Calculated properties

Q: What does DFT (PBEsol) give for a 6-atom Cu cluster on bare Ti-terminated TiN(111) (no chemical reaction with the support) (remark: the same calculation in r2SCAN+rVV10 missed its lab check; a larger cell may hold a lower, longer shape; the slab's magnetism may be an artefact)?
A: The energy of the heaped or upright form less the flat-lying form is 1.27 eV.